Simulation summary

formula	symmetry	system	theory	remark	principal ²⁷Al hyperfine coupling of smallest magnitude [MHz]	intermediate-magnitude principal component of A(²⁷Al) [MHz]	²⁷Al principal hyperfine constant Aii (largest in magnitude) [MHz]
α-Al2O3	R-3c	Hf_Al-V_Al complex, charge -3, spin 1/2, about C1 symmetry, nucleus: Al with 6 O at 1.83 to 1.99 Å, 2.92 Å from the atom with the most spin	DFT-HSE06	the isotropic part lacks core polarization	17.6	18.2	19.5